- Al(C2H5)2Cp adsorbed on Al/Sc-terminated Al3Sc(111): rev-vdW-DF2 ΔZPE_ads -0.07 eV, adsorption-induced work function change at a coverage of one adsorbate per 2.03 nm² -0.43 eV, highest unscaled harmonic adsorbate frequency ω_max 3119 cm-1
- the (30-32)[1-210] symmetric tilt grain boundary in hcp Re: DFT (PBEsol) (remark: not checked against measurements) interfacial work of separation 5.91 J/m²
- isolated ZnO(110) slab of 16 cation planes built from the B1 (Fm-3m) phase, bare: r²SCAN+rVV10 (remark: not checked against measurements) effective co-ordination number of cation layer 1, counting inwards from each face and averaging the two 3.9, effective co-ordination number of cation layer 2, counting inwards from each face and averaging the two 5.8, effective co-ordination number of cation layer 3, counting inwards from each face and averaging the two 6.0, effective co-ordination number of cation layer 4, counting inwards from each face and averaging the two 6.0, effective co-ordination number of cation layer 5, counting inwards from each face and averaging the two 6.0, effective co-ordination number of cation layer 6, counting inwards from each face and averaging the two 6.0
- TiO2 in the rutile structure with Sc on 2 of the Ti sites and 1 O site left vacant in 8 formula units, lowest arrangement found, (001) film at +2% biaxial strain, space group Imm2, the ideal rutile cell's axes a ≤ b: r²SCAN+rVV10 (remark: not checked against measurements; undoped rutile TiO2 comes out much too soft; includes local shifts around the defects) site-averaged Ti polar displacement δa 0.059 Å, average Ti polar off-centering along b 0.059 Å, average Ti polar off-centering along c 0.000 Å, P_ion (formal charges) 7.6 μC/cm2
- gas-phase dissociation SnMe2(tBu) → SnMe(tBu) + CH3: ωB97M-V//ωB97X-D3(BJ) (remark: not checked against measurements) dissociation energy at 0 K 1.76 eV
- native copper oxide modeled as Cu2O(100) with 5.6 bridging OH nm⁻², reaction O-H* + AlMe2(OiPr) → O-AlMe2* + iPrOH (AlMe2(OiPr) = isopropoxodimethylaluminium), 1.43 nm² cell, gas at 10 Pa: transition-state theory on rev-vdW-DF2//r²SCAN+rVV10 (remark: this method missed its lab check on sticking probabilities) decadic logarithm of the reverse reaction rate constant, k in s⁻¹, at 250 °C 6.8, log10 γ (γ = reaction probability per collision) at 250 °C 0.0
- Al(CH3)ClI* → AlClI* + CH3* on Al-terminated Al3Ta(110): RPBE//rev-vdW-DF2 (remark: the saddle has no imaginary mode on a rigid slab) activation energy (Ea) relative to the adsorbed reactant state 0.77 eV, ETS − E(gas-phase reactant) -0.41 eV
- bare Ru(0001) surface, surface Ru atom (bonded to 9 Ru, and to C and W of the adsorbate; level with the adsorbate-free surface's top heavy atom; one of 2 alike) beside reacted W(CO)6 (split into C5O5W (on Ru) and CO (on Ru)), coverage 0.99 per nm²: r²SCAN+rVV10 (remark: other products may be lower) minimum bond distance r_min(Ru–Ru) 2.58 Å, largest bond length d(Ru–Ru) 2.75 Å, bond length between surface Ru and adsorbate C 2.06 Å, bond length between surface Ru and adsorbate W 2.64 Å
- OSG (SiCOH) with one methyl group per three Si atoms (modeled as Si30C10O55H30), reaction Si-CH3 + H2 → Si-H + CH4 of one molecule with one Si-CH3 bond, at one 1.83 Å bond picked as typical, with the attacked Si bonded to 3 O and 1 C, and the leaving C to 3 H and 1 Si at angles of 109°, 111° and 113° to the bond: transition-state theory on r²SCAN+rVV10 (remark: not checked against measurements; the glass is a bond-switching model; other bonds change too; no tunnelling or back reaction) base-10 logarithm of the ZPE-inclusive rate prefactor in s⁻¹ at 900 °C 10.5
- Σ19 (331)[1-10] symmetric tilt grain boundary in fcc Cu: r2SCAN meta-GGA (remark: this method missed its lab check) excess energy of the grain boundary per unit area 0.893 J/m², area-normalised excess volume 0.22 Å
- CH3C(O)CHCCH2 adsorbed on Mo(321): detailed balance with unit sticking on rev-vdW-DF2 (remark: this method missed its lab check on binding energies) log10 of the thermal desorption rate constant k_des in s⁻¹ at 200 °C -29.5, log10 of the thermal desorption rate constant k_des in s⁻¹ at 300 °C -20.8, log10 of the thermal desorption rate constant k_des in s⁻¹ at 400 °C -14.8
- amorphous Si4O5N2, one triplet O2 molecule: r²SCAN+rVV10 (remark: not checked against measurements; a learned potential made the glass; the search can miss sites where the gas takes an electron or reacts) activation energy for permeation, from the gas phase to the top of the easiest path through the glass (median of 5 cells) 1.21 eV, ZPE-corrected Ea for permeation (energy maximum on the lowest-barrier route through the amorphous solid, relative to the free gaseous permeant, median of 5 cells) 1.27 eV, median of ETS − E_min for diffusion over 5 cells (TS: highest point of the easiest path through the glass, min: lowest-energy site) 1.52 eV, diffusion barrier height ΔE‡ + ΔZPE (highest point of the easiest path through the glass minus the lowest site, median of 5 cells) 1.56 eV